Calculated properties

DFT-PBEsol gives the (010) surface of Pb5SSe2Te2 in R3m (6.6 Å film) an ionization potential (IP) of 4.6 eV.
MS2 predicts that an ultrathin sheet of PtPdSe2TeS (remark: doubtful) has an ionization potential (IP) of 5.5 eV.
DFT-PBEsol predicts that the (001) surface of monoclinic ZrO2 in P21/c (5.2 Å film) has an ionization potential (IP) of 7.1 eV.
DFT (LDA) gives an ultrathin sheet of rhombohedral InSbTe3 in R3m, No. 160 (layer number N = 1) (remark: doubtful) an ionization potential (IP) of 5.0 eV.
HSE06@PBE gives the (100) surface of GeSi5 in I-4m2 (3.9 Å film, hydrogen-capped) an ionization potential (IP) of 5.5 eV.
DFT (LDA) predicts that an ultrathin sheet of monoclinic ordered W0.5Mo0.5O3 in Pm, No. 6 (layer number N = 1) (remark: doubtful) has an ionization potential (IP) of 8.4 eV.
DFT-r2SCAN predicts that the (10-10) surface of Li3N in P6/mmm (15.6 Å film) has an ionization potential (IP) of 2.8 eV.
DFT-r2SCAN gives the (11-20) face of rhombohedral ordered Ga0.4Al0.6P0.2Sb0.8 in R3m, No. 160 (6.4 Å thick layer) an ionization potential (IP) of 5.1 eV.
PBE+D3(BJ) gives an ultrathin sheet of CdCl2-type nickelous iodide (N = 4 layers) (remark: not the ground state) an ionization potential (IP) of 5.1 eV.
DFT-PBEsol predicts that a (0001)-oriented slab of trigermanium tetranitride (ca. 8 Å thick, outermost nitrogen exchanged for arsenic) has an ionization potential (IP) of 5.6 eV.
HSEsol gives an ultrathin sheet of molybdic anhydride-II in P2_1/m, No. 11 (layer number N = 1) an ionization potential (IP) of 9.6 eV. In the lab, MoO3 (Pnma) shows an ionisation energy of 9.5 eV.
DFT (LDA) gives the (110) face of cubic diamond (carbon) (H-capped slab of thickness 3.8 Å) an ionization potential (IP) of 4.1 eV.